{"formula": "amorphous In-Ga oxide (In:Ga = 1:2)", "case": "O atom (bonded to 1 In and 2 Ga; 3.22 Å from the defect) at an O vacancy holding one H (charge -1; as H on metal; the missing O was bonded to 3 Ga; nearest metals Ga at 1.6 Å, In at 2.2 Å, Ga at 2.3 Å, Ga at 2.9 Å and Ga at 3.4 Å)", "xc": "HSE06 on r²SCAN geometries", "remark": "such values missed their lab check; a learned potential made the glass; metals trap two of the electrons, and in HSE06 such forms are almost never as stable as charge +1", "quadrupole coupling C_Q of ¹⁷O [MHz]": 4.34}
{"formula": "amorphous Ga-Zn-O with Ga:Zn = 1:1", "case": "O atom (bonded to 2 Ga and 2 Zn; 2.80 Å from the defect) at an O vacancy holding one H (charge -1; as H on metal; the missing O was bonded to 2 Ga and 2 Zn; nearest metals Ga at 1.7 Å, Zn at 2.1 Å, Ga at 2.3 Å, Zn at 2.4 Å and Zn at 2.8 Å)", "xc": "HSE06 on r²SCAN geometries", "remark": "such values missed their lab check; a learned potential made the glass; it may ionize in a larger cell; metals trap two of the electrons", "quadrupole coupling C_Q of ¹⁷O [MHz]": 3.16}
{"formula": "amorphous In-Ga-Zn-O (In:Ga:Zn = 4:1:1)", "case": "O atom (of a hydroxyl; neighbours In at 2.20 Å (which has 6 O), In at 2.21 Å (6 O), In at 2.38 Å (5 O); H at 0.967 Å; 0.97 Å from the defect) at interstitial H (charge +1; as a hydroxyl; nearest metals In at 2.6 Å, In at 2.7 Å, In at 2.7 Å, In at 3.0 Å and In at 3.1 Å)", "xc": "DFT-r2SCAN", "remark": "such values missed their lab check; a learned potential made the glass", "quadrupole coupling C_Q of ¹⁷O [MHz]": -6.50, "field-gradient asymmetry η": 0.55}
{"formula": "amorphous In-Ga-Zn-O (In:Ga:Zn = 1:4:1)", "case": "O atom (bonded to 1 In and 2 Ga; 3.71 Å from the defect) at interstitial H (charge +1; as a hydroxyl; nearest metals Ga at 2.4 Å, Ga at 2.4 Å, Zn at 2.4 Å, Ga at 2.8 Å and Zn at 3.1 Å)", "xc": "HSE06 on r²SCAN geometries", "remark": "such values missed their lab check; a learned potential made the glass", "quadrupole coupling C_Q of ¹⁷O [MHz]": 5.94}
{"formula": "amorphous In-Ga-Zn-O (In:Ga:Zn = 2:1:3)", "case": "O atom (bonded to 1 In and 2 Zn; to 1 In and 3 Zn without the defect; 3.12 Å from the defect) at an O vacancy holding one H (charge -1; as H on metal; the missing O was bonded to 2 In and 2 Zn; nearest metals In at 1.4 Å, In at 2.3 Å, Zn at 2.4 Å, Zn at 3.1 Å and Zn at 3.1 Å)", "xc": "DFT-r2SCAN", "remark": "such values missed their lab check; a learned potential made the glass; it may ionize in a larger cell; metals trap two of the electrons, and in HSE06 such forms are almost never as stable as charge +1", "quadrupole coupling C_Q of ¹⁷O [MHz]": 4.81, "field-gradient asymmetry η": 0.39}
{"formula": "amorphous In-Zn-O with In:Zn = 5:1", "case": "O atom (bonded to 4 In; 3.57 Å from the defect) at an O vacancy (charge +2; the missing O was bonded to 3 In; nearest metals In at 2.2 Å, In at 2.4 Å, In at 2.7 Å, Zn at 2.9 Å and In at 3.4 Å)", "xc": "HSE06 on r²SCAN geometries", "remark": "such values missed their lab check; a learned potential made the glass", "quadrupole coupling C_Q of ¹⁷O [MHz]": 2.31}
{"formula": "amorphous Ga-Zn-O with Ga:Zn = 2:1", "case": "O atom (bonded to 2 Ga and 1 Zn; 2.69 Å from the defect) at interstitial H (charge -1; as a hydroxyl; nearest metals Ga at 2.5 Å, Zn at 2.5 Å, Zn at 2.5 Å, Ga at 3.0 Å and Ga at 3.0 Å)", "xc": "HSE06 on r²SCAN geometries", "remark": "such values missed their lab check; a learned potential made the glass; metals trap two of the electrons; includes a lasting rearrangement of the glass", "quadrupole coupling C_Q of ¹⁷O [MHz]": 6.00}
{"formula": "amorphous In-Ga-O with In:Ga = 3:1", "case": "O atom (bonded to 1 In and 2 Ga at 1.85 to 2.26 Å), defect-free, melt-quenched sample 7", "xc": "DFT-r2SCAN", "remark": "such values missed their lab check; a learned potential made the glass", "quadrupole coupling C_Q of ¹⁷O [MHz]": 3.79, "field-gradient asymmetry η": 0.09}
{"formula": "amorphous In-Ga-Zn-O (In:Ga:Zn = 1:3:6)", "case": "O atom (bonded to 2 Ga and 1 Zn; 2.96 Å from the defect) at an O vacancy with one H 3.7 Å away (charge -1; as H on metal; the missing O was bonded to 1 Ga and 3 Zn; the metals nearest to the vacant site are Ga at 1.3 Å, Ga at 1.7 Å, Zn at 2.3 Å, Zn at 3.3 Å and Zn at 3.4 Å)", "xc": "HSE06 on r²SCAN geometries", "remark": "such values missed their lab check; a learned potential made the glass; metals trap two of the electrons, and in HSE06 such forms are almost never as stable as charge +1; the sign means little, as η is near 1", "quadrupole coupling C_Q of ¹⁷O [MHz]": 3.30}
{"formula": "amorphous In-Ga-Zn oxide (In:Ga:Zn = 5:1:6)", "case": "O atom (of a hydroxyl; neighbours In at 2.17 Å (which has 5 O), Zn at 2.25 Å (5 O), In at 2.37 Å (5 O); H at 0.973 Å; 0.97 Å from the defect) at an O vacancy holding two H (charge +2; as one H on metal and a hydroxyl; the missing O was bonded to 1 In and 2 Zn; nearest metals Zn at 1.9 Å, Zn at 2.0 Å, In at 2.2 Å, Zn at 2.7 Å and Zn at 3.1 Å)", "xc": "LAK on r²SCAN geometries", "remark": "such values missed their lab check; a learned potential made the glass; the sign means little, as η is near 1", "quadrupole coupling C_Q of ¹⁷O [MHz]": -6.46, "field-gradient asymmetry η": 0.81}
{"formula": "amorphous In-Ga-Zn-O (In:Ga:Zn = 3:1:1)", "case": "O atom (neighbours Ga at 1.84 Å (which has 4 O), Zn at 2.04 Å (5 O), Zn at 2.17 Å (4 O), In at 2.22 Å (4 O); 2.71 Å from the defect) at an O vacancy (charge 0; the missing O was bonded to 2 In and 2 Zn; nearest metals In at 1.6 Å, In at 1.8 Å, Zn at 2.3 Å, Zn at 2.5 Å and Zn at 3.2 Å)", "xc": "HSE06 on r²SCAN geometries", "remark": "such values missed their lab check; a learned potential made the glass; includes a lasting rearrangement of the glass", "quadrupole coupling C_Q of ¹⁷O [MHz]": -4.97, "field-gradient asymmetry η": 0.73}
{"formula": "amorphous In-Zn oxide (In:Zn = 2:1)", "case": "O atom (bonded to 3 In and 1 Zn; 3.52 Å from the defect) at an O vacancy (charge 0; the missing O was bonded to 3 In; nearest metals In at 1.6 Å, In at 2.0 Å, In at 2.1 Å, Zn at 3.6 Å and Zn at 3.6 Å)", "xc": "HSE06 on r²SCAN geometries", "remark": "such values missed their lab check; a learned potential made the glass", "quadrupole coupling C_Q of ¹⁷O [MHz]": 3.21}
{"formula": "amorphous In-Zn oxide (In:Zn = 1:2)", "case": "O atom (bonded to 1 In and 3 Zn; 3.19 Å from the defect) at an O vacancy holding one H (charge +1; as H on metal; the missing O was bonded to 5 Zn; nearest metals Zn at 1.9 Å, Zn at 2.0 Å, Zn at 2.1 Å, Zn at 2.4 Å and Zn at 2.5 Å)", "xc": "LAK on r²SCAN geometries", "remark": "such values missed their lab check; a learned potential made the glass", "quadrupole coupling C_Q of ¹⁷O [MHz]": 1.33}
{"formula": "amorphous In-Ga-Zn-O (In:Ga:Zn = 10:1:1)", "case": "O atom (bonded to 4 In; 3.37 Å from the defect) at an O vacancy (charge 0; the missing O was bonded to 4 In; nearest metals In at 1.4 Å, In at 2.1 Å, In at 2.2 Å, In at 2.5 Å and In at 3.8 Å)", "xc": "HSE06 on r²SCAN geometries", "remark": "such values missed their lab check; a learned potential made the glass; it may ionize in a larger cell", "quadrupole coupling C_Q of ¹⁷O [MHz]": 2.23}
{"formula": "amorphous InGaZnO4 of low density (4.75 g/cm³)", "case": "O atom (neighbours In at 2.08 Å (which has 4 O), In at 2.10 Å (4 O), In at 2.17 Å (5 O); 2.58 Å from the defect) at an O vacancy holding one H (charge +1; as H on metal; the missing O was bonded to 2 In and 1 Ga; nearest metals Ga at 1.7 Å, In at 2.2 Å, In at 2.3 Å, Ga at 3.0 Å and Zn at 3.1 Å)", "xc": "DFT-r2SCAN", "remark": "such values missed their lab check; a learned potential made the glass", "quadrupole coupling C_Q of ¹⁷O [MHz]": 5.64, "field-gradient asymmetry η": 0.07}
{"formula": "amorphous In-Ga oxide (In:Ga = 2:1)", "case": "O atom (bonded to 4 In; 3.42 Å from the defect) at an O vacancy (charge +2; the missing O was bonded to 3 In; nearest metals In at 2.2 Å, In at 2.3 Å, In at 2.5 Å, In at 3.4 Å and In at 3.4 Å)", "xc": "LAK on r²SCAN geometries", "remark": "such values missed their lab check; a learned potential made the glass", "quadrupole coupling C_Q of ¹⁷O [MHz]": -2.37}
{"formula": "amorphous In-Ga-Zn-O (In:Ga:Zn = 3:2:1)", "case": "O atom (bonded to 2 In and 2 Ga; 3.70 Å from the defect) at interstitial H (charge -1; as H on metal; nearest metals In at 1.8 Å, In at 1.9 Å, Zn at 3.0 Å, In at 3.2 Å and Ga at 3.2 Å)", "xc": "DFT-r2SCAN", "remark": "such values missed their lab check; a learned potential made the glass; usually not the lowest form at this charge; includes a lasting rearrangement of the glass; the sign means little, as η is near 1", "quadrupole coupling C_Q of ¹⁷O [MHz]": 2.52, "field-gradient asymmetry η": 0.95}
{"formula": "amorphous Ga-Zn-O with Ga:Zn = 1:5", "case": "O atom (bonded to 4 Zn; 3.17 Å from the defect) at an O vacancy (charge 0; the missing O was bonded to 1 Ga and 3 Zn; nearest metals Zn at 1.4 Å, Zn at 1.8 Å, Zn at 1.9 Å, Ga at 3.0 Å and Zn at 3.4 Å)", "xc": "DFT-r2SCAN", "remark": "such values missed their lab check; a learned potential made the glass; includes a lasting rearrangement of the glass", "quadrupole coupling C_Q of ¹⁷O [MHz]": -1.60, "field-gradient asymmetry η": 0.28}
{"formula": "amorphous In-Zn-O with In:Zn = 1:3", "case": "O atom (bonded to 4 Zn at 1.95 to 2.09 Å), defect-free, melt-quenched sample 7", "xc": "DFT-r2SCAN", "remark": "such values missed their lab check; a learned potential made the glass", "quadrupole coupling C_Q of ¹⁷O [MHz]": 1.91, "field-gradient asymmetry η": 0.62}
{"formula": "amorphous In-Ga-Zn-O (In:Ga:Zn = 3:1:2)", "case": "O atom (bonded to 4 In; 2.75 Å from the defect) at an O vacancy (charge +2; the missing O was bonded to 4 In; nearest metals In at 2.3 Å, In at 2.4 Å, In at 2.5 Å, In at 2.6 Å and Ga at 3.5 Å)", "xc": "LAK on r²SCAN geometries", "remark": "such values missed their lab check; a learned potential made the glass", "quadrupole coupling C_Q of ¹⁷O [MHz]": -1.81}
{"formula": "In₂O₃ with an amorphous structure", "case": "O atom (bonded to 4 In; 2.68 Å from the defect) at an O vacancy (charge +2; the missing O was bonded to 4 In; nearest metals In at 2.3 Å, In at 2.5 Å, In at 2.5 Å, In at 2.7 Å and In at 3.7 Å)", "xc": "DFT-r2SCAN", "remark": "such values missed their lab check; a learned potential made the glass", "quadrupole coupling C_Q of ¹⁷O [MHz]": 2.93, "field-gradient asymmetry η": 0.89}
{"formula": "amorphous Ga-Zn-O with Ga:Zn = 5:1", "case": "O atom (bonded to 2 Ga and 1 Zn; 3.84 Å from the defect) (the lower in coupling of 2 such) at interstitial H (charge +1; as a hydroxyl; nearest metals Ga at 2.4 Å, Ga at 2.5 Å, Ga at 2.9 Å, Ga at 3.0 Å and Ga at 3.0 Å)", "xc": "LAK on r²SCAN geometries", "remark": "such values missed their lab check; a learned potential made the glass", "quadrupole coupling C_Q of ¹⁷O [MHz]": 3.83}
{"formula": "amorphous In-Ga oxide (In:Ga = 1:1)", "case": "O atom (bonded to 3 In and 1 Ga; 2.06 Å from the defect) at an O vacancy holding one H (charge -1; as H on metal; the missing O was bonded to 2 In and 2 Ga; nearest metals Ga at 1.9 Å, In at 2.1 Å, In at 2.2 Å, Ga at 2.3 Å and Ga at 3.6 Å)", "xc": "HSE06 on r²SCAN geometries", "remark": "such values missed their lab check; a learned potential made the glass; metals trap two of the electrons, and in HSE06 such forms are almost never as stable as charge +1; the sign means little, as η is near 1", "quadrupole coupling C_Q of ¹⁷O [MHz]": -2.71}
{"formula": "amorphous In-Ga oxide (In:Ga = 1:5)", "case": "O atom (bonded to 3 Ga; 2.49 Å from the defect) at an O vacancy holding one H (charge +1; as H on metal; the missing O was bonded to 1 In and 2 Ga; nearest metals Ga at 1.7 Å, In at 2.2 Å, Ga at 2.8 Å, Ga at 3.0 Å and Ga at 3.3 Å)", "xc": "HSE06 on r²SCAN geometries", "remark": "such values missed their lab check; a learned potential made the glass; includes a lasting rearrangement of the glass", "quadrupole coupling C_Q of ¹⁷O [MHz]": 6.31}